Calculated properties

crystal	symmetry	system	functional	remark	surface energy σ [J/m^2]
TaNbC2	P-6m2	(11-20) surface, 9.2 Å film	GGA-PBE	doubtful: it includes the strain energy of another functional's geometry	2.24
(001)-oriented B1 GeC surface	-	slab thickness = 10.9 Å	MACE-MPA-0 (machine-learned potential)	-	0.44
ScAg2	I4/mmm	(100) surface, 3.6 Å film	GGA-PBEsol	doubtful: it includes the strain energy of another functional's geometry	1.54
(11$\bar{2}$0)-oriented L11 CuNi surface	-	slab thickness = 5.0 Å	EAM (force field)	-	2.81